Computed values

crystal	space group	method	remark	result
(311̄) Tm₂Mo₂C₃ surface	C2/m	PET-MAD, on structures that it relaxed and DFT didn't	on (31−1), with the saddle 1.69 eV below the gas	dissociative adsorption barrier of gas-phase CO (MLIP, on MLIP-relaxed structures) 0.00 eV
ordered Sn₀.₈₇₅Ge₀.₁₂₅O₂	C2	r²SCANh	-	magnetization M 0.00 μB/atom
La₂AsI₂	P3̄m1	vdW-DF3-opt2	-	ΔE_f -1.59 eV per atom
Y₇In₈VTe₁₆	R3̄m	HSEsol	-	maximum local moment m_max 2.68 Bohr magnetons; net magnetization 0.03 T